Simulation summary

r2SCAN meta-GGA predicts that interstitial H near the interface of SiO2 on Si(001) under 1.5% biaxial tension (within amorphous SiO<sub>2</sub>, 5.5 Å off interface 1, attached to 1 O in charge state q = +1, to 1 Si in charge state q = -1) (remark: one site in one model; the same calculation in HSE06 missed its lab check) has a transition level above valence band of Si (+1/-1) of 0.48 eV.
HISS gives a Si dangling bond (backed by three Si, a centre of the Pb family) near the interface of SiO<sub>2</sub>-covered Si(110) capped with HfO<sub>2</sub> (interface 1 (SiO<sub>2</sub> on the upper Si(110) face), 0.9 Å into the Si) (remark: one site in one model; one charge is only metastable; the same calculation in HSE06 failed its lab check) a transition level above valence band of Si (0/-1) of 1.59 eV.